First-principles data

According to r2SCAN+rVV10, PbZnCl4 [I4_1/amd] has a field gradient Vzz (Pb) of 0.28 ×10²¹ V/m², a field gradient's asymmetry (Pb) of 0.00, a field gradient Vzz (Zn) of -2.12 ×10²¹ V/m², a field gradient's asymmetry (Zn) of 0.00, a quadrupole coupling size (Zn) of 6.25 MHz and a highest NQR line (Zn) of 1.87 MHz.